| Compound | Symmetry | System | Theory | Remark | Substitution energy [eV] |
|---|---|---|---|---|---|
| alpha-copper(II) orthovanadate | - | Al at the Cu position (Al(Cu)) (4-fold site), on 1 of 6 sublattice sites | GAM | doubtful: it includes the strain energy of another functional's geometry | -4.24 |
| monoclinic zirconium tritelluride | P2₁/m, monoclinic | Se at the Te position (SeTe) (site 3 of 3), on 1 of 24 sublattice sites | r2SCAN+D3(BJ) | - | -0.33 |
| ScRhPtSn | I-4m2 | Ag substituting for Rh, 1 in 8 | HSE06 hybrid DFT | - | 1.87 |
| CsCl-type ruthenium aluminide | - | Re at the Al position (ReAl), on 1 of 16 sublattice sites | r2SCAN meta-GGA | - | 0.85 |
| CdI2-type titanium ditelluride | - | Ir at the Ti position (IrTi), on 1 of 9 sublattice sites | r2SCAN meta-GGA | doubtful: it includes the strain energy of another functional's geometry | 1.95 |
| tetragonal SrMg₂PtGe | I4mm, tetragonal | In at the Mg position (InMg), on 1 of 10 sublattice sites | r2SCAN+rVV10 | - | -0.33 |
| cubic Mo₃Ru | Pm3̄n, cubic | Ag at the Ru position (AgRu), on 1 of 8 sublattice sites | HSE06 hybrid DFT | doubtful: it includes the strain energy of another functional's geometry | 1.98 |
| monoclinic magnesium sesquicarbide | P2₁/c, monoclinic | F at the C position (FC) (2-fold site), on 1 of 18 sublattice sites | r2SCAN meta-GGA | - | 4.20 |
| monoclinic FePt₅ | C2/m, monoclinic | Al at the Pt position (AlPt) (site 2 of 3), on 1 of 40 sublattice sites | DFT (PBEsol) | - | -1.99 |
| rhombohedral Ba₆Ni₅O₁₅ | R32, rhombohedral | Ga at the Ni position (GaNi) (site 2 of 3), on 1 of 5 sublattice sites | r2SCAN meta-GGA | - | -2.25 |
| β′-Mg₉Si₅ | - | Ga at the Si position (GaSi) (site 2 of 3), on 1 of 10 sublattice sites | DFT (PBEsol) | - | 0.14 |
| tetradymite-type Sb2SeTe2 | R-3m | Si substituting for Te, 1 in 14 | r2SCAN+D3(BJ) | - | 2.03 |
| C11b Cr₂Al | - | Zn at the Cr position (ZnCr), on 1 of 18 sublattice sites | r2SCAN+rVV10 | - | 0.49 |
| monoclinic In₂Al₃P₅ | Cm, monoclinic | Cd at the Al position (CdAl) (site 2 of 3), on 1 of 9 sublattice sites | DFT (PBEsol) | - | 1.82 |
| MgLaRu | P31m | Ni substituting for Ru (next to 3 La and 6 Mg), 1 in 9 | HSE06 hybrid DFT | - | -0.73 |
| monoclinic SrLa₂SnO₆ | P2₁/c, monoclinic | Nb at the Sn position (NbSn), on 1 of 4 sublattice sites | BLYP | doubtful: it includes the strain energy of another functional's geometry | -3.91 |
| hexagonal Mg₂Ga | P6₃/mmc, hexagonal | In at the Mg position (InMg), on 1 of 36 sublattice sites | MACE-MPA-0 (machine-learned potential) | - | -0.04 |
| rhombohedral KZn₂BO₃Br₂ | R32, rhombohedral | Sb at the Zn position (SbZn), on 1 of 14 sublattice sites | vdW-DF2 | doubtful: it includes the strain energy of another functional's geometry | 3.28 |
| tetragonal NbW₇ | P4/mmm, tetragonal | Cr at the Nb position (CrNb), on 1 of 4 sublattice sites | HSE06 hybrid DFT | - | 1.80 |
| anti-CdI2-type dititanium oxide | - | Bi at the Ti position (BiTi), on 1 of 18 sublattice sites | GAM | doubtful: it includes the strain energy of another functional's geometry | 3.48 |
| cubic indium germanate | Fd3̄m, cubic | P at the In position (PIn), on 1 of 8 sublattice sites | r2SCAN+D3(BJ) | - | 2.74 |
| orthorhombic strontium stannate | Pnma, orthorhombic | K at the Sr position (KSr), on 1 of 8 sublattice sites | r2SCAN+D3(BJ)-ATM+SOC | - | 5.16 |
| rhombohedral Mg₂PtGaO₆ | R3, rhombohedral | Si at the Ga position (SiGa), on 1 of 4 sublattice sites | OFR2 | doubtful: it includes the strain energy of another functional's geometry | -2.75 |
| tetragonal BaLa₂S₄ | I4̄2d, tetragonal | Cl at the S position (ClS), on 1 of 16 sublattice sites | SevenNet-0+D3(BJ) (machine-learned potential) | - | -0.33 |
| monoclinic Ta₅Mo₃ | C2/m, monoclinic | Zr at the Ta position (ZrTa) (site 3 of 3), on 1 of 15 sublattice sites | DFT (PBEsol) | - | 0.54 |
| ZnSnPSb | I212121 | Se substituting for P, 1 in 8 | DFT-LDA | doubtful: it includes the strain energy of another functional's geometry | -0.11 |
| tetragonal Zr₂Ni₂Au | P4/mbm, tetragonal | Ti at the Zr position (TiZr), on 1 of 12 sublattice sites | HSE06 hybrid DFT | - | 0.47 |
| Ga6PAs5 | Pm | Zn substituting for Ga (site 3 of 6), 1 in 12 | PET-OMAD-S (machine-learned potential) | - | 0.52 |
| triclinic In₆As₅Sb | P1̄, triclinic | Se at the As position (SeAs) (site 2 of 3), on 1 of 10 sublattice sites | DFT (PBEsol) | - | -0.92 |
| orthorhombic Hf₂Ni₂AlSb | Fdd2, orthorhombic | Nb at the Hf position (NbHf), on 1 of 8 sublattice sites | r2SCAN meta-GGA | - | 1.16 |
| rock-salt PbTe | Fm-3m | Ni substituting for Pb, 1 in 16 | HSE06 hybrid DFT | - | 1.06 |
| Sn7Ge2Si5 | R3m | As substituting for Ge (next to 1 Si and 3 Sn), 1 in 6 | PET-OMat-S (machine-learned potential) | - | 0.07 |